Computed values

ZnRh2O5 [Imm2]
functional: r2SCAN meta-GGA
ΔE$_f$: -1.0 eV/atom

Pd$_3$Ni$_2$Ba [P6/mmm]
functional: r2SCAN meta-GGA
density ρ: 8.95 g/cc
E$_{hull}$ (compound itself excluded from the hull): 141 meV atom⁻¹
cohesive energy: 4.14 eV/atom
DOS at E$_F$: 0.88 per eV per atom

NiTh$_2$P$_2$ [P6$_3$/mmc]
functional: r2SCAN meta-GGA
V/N: 21 A^3/atom

Rh$_2$GeS$_5$ [P$\bar{1}$]
functional: r2SCAN meta-GGA
density ρ: 4.98 g/cc
E$_{hull}$ (compound itself excluded from the hull): 42 meV atom⁻¹
cohesive energy: 4.19 eV/atom